{"compound": "native tungsten oxide, modeled as amorphous WO₃ with 4.1 OH groups per nm², relative to amorphous SiO₂ with 4.1 OH groups per nm²", "system": "initial uptake of Hf(NO3)4 with no inhibitor, gas-phase precursor at a pressure of 10 Pa", "method": "transition-state theory on r2SCAN+rVV10 (no better than guessing on published processes)", "remark": "this method missed its lab check on sticking probabilities; first steps on ideal surfaces, not a film's selectivity; one patch of a glass that a learned potential made; the limits are for a further step that takes 1 s or no time; the slab has a lower form; this approach missed its lab check on selectivity; uptake on oxidised W may be too high", "lower bound of log10 of the oxidized-W-to-SiO₂ uptake-rate ratio at 150 °C": 0.0, "upper limit of log10 of the uptake rate on oxidized W over that on SiO₂ at 150 °C": 1.8}